Crystal; Symmetry; System; Functional; Remark; Result; observed
BaSrHf₃O₈; Cm; -; HSE06; -; "ρ 7.188 g cm⁻³; avg. NN distance rNN 2.135 Å; lattice parameter along the a axis 12.17 Å; b 6.551 Å; length of lattice vector c 5.495 Å; angle between the a and c axes of the conventional cell 110.4 degrees"; -
ordered Zr₃Sn₀.₅Si₀.₅; Pm3̄; -; r2SCAN; -; "ρ 6.784 g cm⁻³; avg. NN distance rNN 2.811 Å; lattice parameter along the a axis 5.539 Å; mean interatomic distance between silicon and its 12 nearest neighbouring atoms 3.084 Å; mean interatomic distance between tin and its 12 nearest neighbouring atoms 3.108 Å"; -
Mn₇S₃Te₄; Imm2; -; r2SCAN; not the ground state; "ρ 4.251 g cm⁻³; avg. NN distance rNN 2.571 Å; lattice parameter along the a axis 4.273 Å; b 30.60 Å; length of lattice vector c 5.922 Å; mean distance between the manganese site and the 4 closest atoms 2.630 Å"; -
BaSrAl₂Ga₂O₈; P3̄; -; r2SCAN; -; "ρ 4.611 g cm⁻³; avg. NN distance rNN 1.909 Å; lattice parameter along the a axis 5.324 Å; length of lattice vector c 8.016 Å; mean interatomic distance between aluminum and its 4 nearest neighbouring atoms 1.758 Å; mean interatomic distance between gallium and its 4 nearest neighbouring atoms 1.840 Å"; -
TiGe; P2₁3; -; PBEsol; -; "ρ 6.291 g cm⁻³; avg. NN distance rNN 2.609 Å; lattice parameter along the a axis 5.029 Å; mean distance between the titanium site and the 13 closest atoms 2.878 Å"; TiGe (orthorhombic, Pmm2): density = 5.86 g/cm³
ordered Mo₀.₅W₁.₅Ta; P4/mmm; -; r2SCAN; -; "ρ 17.01 g cm⁻³; avg. NN distance rNN 2.761 Å; lattice parameter along the a axis 3.199 Å; length of lattice vector c 9.633 Å; mean distance between the molybdenum site and the 8 closest atoms 2.744 Å"; -
IrRh₃Cu; Cm; -; r2SCAN; -; "ρ 13.95 g cm⁻³; avg. NN distance rNN 2.647 Å; lattice parameter along the a axis 8.433 Å; b 3.774 Å; length of lattice vector c 5.959 Å; angle between the a and c axes of the conventional cell 134.9 degrees"; -
Sr₃CaAu₄P₄; C2/m; -; r2SCAN; -; "ρ 7.451 g cm⁻³; avg. NN distance rNN 2.733 Å; lattice parameter along the a axis 18.31 Å; b 4.326 Å; length of lattice vector c 7.492 Å; angle between the a and c axes of the conventional cell 114.1 degrees"; -
In₃Al₂P₄As; R3m; -; r2SCAN; -; "ρ 4.118 g cm⁻³; avg. NN distance rNN 2.459 Å; lattice parameter along the a axis 4.083 Å; length of lattice vector c 50.05 Å; mean distance between the indium site and the 4 closest atoms 2.539 Å"; -
Pt₆Ge₂Si; P6̄2m; -; PBEsol; -; "ρ 16.64 g cm⁻³; avg. NN distance rNN 2.475 Å; lattice parameter along the a axis 6.605 Å; length of lattice vector c 3.549 Å; average distance from the Pt site to its first coordination shell 2.804 Å"; -
Zr₃Pd₄As₄; I4̄2m; -; r2SCAN; -; "ρ 7.438 g cm⁻³; avg. NN distance rNN 2.613 Å; lattice parameter along the a axis 6.102 Å; length of lattice vector c 11.98 Å; mean distance between the arsenic site and the 4 closest atoms 2.626 Å"; -
CuAgAl₂O₄; P3̄m1; (2+2) SL; r2SCAN; -; "ρ 5.747 g cm⁻³; avg. NN distance rNN 1.918 Å; lattice parameter along the a axis 2.863 Å; length of lattice vector c 23.56 Å; mean interatomic distance between silver and its 2 nearest neighbouring atoms 2.110 Å; mean interatomic distance between copper and its 2 nearest neighbouring atoms 1.866 Å"; -
FeRhCoSi; F4̄3m; +2% [001] uniaxial strain; r2SCAN; -; "ρ 8.357 g cm⁻³; avg. NN distance rNN 2.513 Å; shortest Si nearest-neighbour distance 2.513 Å; maximum first-shell Si–neighbour separation r_max 2.513 Å; average Poisson strain -0.803 %"; -
WMo₂; P4/nmm; -; r2SCAN; -; "ρ 13.23 g cm⁻³; avg. NN distance rNN 2.731 Å; lattice parameter along the a axis 3.156 Å; length of lattice vector c 9.474 Å; mean distance between the tungsten site and the 14 closest atoms 2.918 Å"; -
Ca₂RuH₆; Fm3̄m; -; PBEsol; -; "ρ 3.440 g cm⁻³; avg. NN distance rNN 1.886 Å; lattice parameter along the a axis 7.124 Å; mean distance between the calcium site and the 12 closest atoms 2.520 Å"; density = 3.32 g/cm³ (fluorite-type metal lattice), a = 7.24 Å (fluorite-type metal lattice, X-ray powder diffraction)
MoCd₄; Im3̄m; -; r2SCAN; -; "ρ 6.594 g cm⁻³; avg. NN distance rNN 2.815 Å; lattice parameter along the a axis 6.501 Å; mean distance between the cadmium site and the 2 closest atoms 2.815 Å"; -
ZrTaC; C2/m; -; r2SCAN; -; "ρ 10.19 g cm⁻³; avg. NN distance rNN 2.205 Å; lattice parameter along the a axis 10.32 Å; b 3.205 Å; length of lattice vector c 5.660 Å; angle between the a and c axes of the conventional cell 98.19 degrees"; -
NaNCO; Cmcm; -; r2SCAN+D3(BJ); -; "ρ 1.950 g cm⁻³; avg. NN distance rNN 1.514 Å; b 10.67 Å"; -
HgMg₃STe₃; Amm2; -; r2SCAN; -; "ρ 4.552 g cm⁻³; avg. NN distance rNN 2.638 Å; lattice parameter along the a axis 4.493 Å; b 8.950 Å; length of lattice vector c 12.49 Å; mean distance between the magnesium site and the 4 closest atoms 2.724 Å"; -
LaFeSb₂; P4/nmm; -; r2SCAN; "not the ground state; doubtful"; "ρ 7.479 g cm⁻³; avg. NN distance rNN 2.861 Å; lattice parameter along the a axis 4.362 Å; length of lattice vector c 10.23 Å; mean distance between the iron site and the 4 closest atoms 2.525 Å"; -
beryllium telluride; P3̄m1; -; r2SCAN+D3(BJ); -; "ρ 4.839 g cm⁻³; avg. NN distance rNN 2.450 Å; lattice parameter along the a axis 3.943 Å; length of lattice vector c 6.965 Å; mean distance between the tellurium site and the 4 closest atoms 2.466 Å"; BeTe (zincblende, F-43m): density = 5.09 g/cm³ (calculated (X-ray) density)
Be₂Al₂Si₂P₅N; P1; -; r2SCAN; -; "ρ 2.571 g cm⁻³; avg. NN distance rNN 2.044 Å; lattice parameter along the a axis 6.166 Å; b 6.166 Å; length of lattice vector c 6.787 Å; mean interatomic distance between nitrogen and its 4 nearest neighbouring atoms 1.917 Å"; -
Y₆InBiO₂; Fm3̄m; -; r2SCAN; -; "ρ 6.732 g cm⁻³; avg. NN distance rNN 2.592 Å; lattice parameter along the a axis 9.573 Å; mean interatomic distance between indium and its 12 nearest neighbouring atoms 3.385 Å; mean interatomic distance between bismuth and its 12 nearest neighbouring atoms 3.385 Å"; -
LiCu₆Ge; P6̄m2; -; r2SCAN; -; "ρ 8.032 g cm⁻³; avg. NN distance rNN 2.538 Å; lattice parameter along the a axis 5.113 Å; length of lattice vector c 4.209 Å; mean distance between the lithium site and the 12 closest atoms 2.566 Å"; -
Ba₂Cu₂MnO₂Se₂; I4/mmm; -; r2SCAN; -; "ρ 6.361 g cm⁻³; avg. NN distance rNN 2.434 Å; lattice parameter along the a axis 4.208 Å; length of lattice vector c 19.07 Å; mean distance between the manganese site and the 4 closest atoms 2.104 Å"; -
CuAl₅; P1̄; -; PBEsol; -; "ρ 3.615 g cm⁻³; avg. NN distance rNN 2.721 Å; lattice parameter along the a axis 2.794 Å; b 4.788 Å; length of lattice vector c 7.309 Å; mean distance between the copper site and the 12 closest atoms 2.755 Å"; -
NaLi₂Ta₃O₆; Cm; -; r2SCAN; -; "ρ 9.244 g cm⁻³; avg. NN distance rNN 2.126 Å; lattice parameter along the a axis 5.032 Å; b 8.716 Å; length of lattice vector c 5.783 Å; angle between the a and c axes of the conventional cell 106.8 degrees"; -
ScAl₂Si; I4/mmm; -; PBEsol; -; "ρ 3.213 g cm⁻³; avg. NN distance rNN 2.706 Å; lattice parameter along the a axis 3.827 Å; length of lattice vector c 8.964 Å; mean distance between the scandium site and the 12 closest atoms 2.866 Å"; -
CaBiS₂Br; C2/m; -; r2SCAN+D3(BJ); -; "ρ 4.847 g cm⁻³; avg. NN distance rNN 2.711 Å; lattice parameter along the a axis 13.30 Å; b 4.038 Å; length of lattice vector c 10.03 Å; angle between the a and c axes of the conventional cell 90.20 degrees"; -
Bi3AlO; Pm-3m; -; r2SCAN; -; "ρ 9.241 g cm⁻³; avg. NN distance rNN 2.673 Å; lattice parameter along the a axis 4.938 Å; mean distance between the aluminum site and the 12 closest atoms 3.491 Å"; -
Zn₂SeSF₂; P1; -; r2SCAN; -; "ρ 3.813 g cm⁻³; avg. NN distance rNN 2.037 Å; mean interatomic distance between selenium and its 3 nearest neighbouring atoms 2.371 Å; mean interatomic distance between sulfur and its 3 nearest neighbouring atoms 2.291 Å"; -
GaNbO4; P2/c; -; r2SCAN; -; "ρ 5.895 g cm⁻³; avg. NN distance rNN 1.920 Å; lattice parameter along the a axis 4.616 Å; b 5.581 Å; length of lattice vector c 4.957 Å; angle between the a and c axes of the conventional cell 90.86 degrees"; -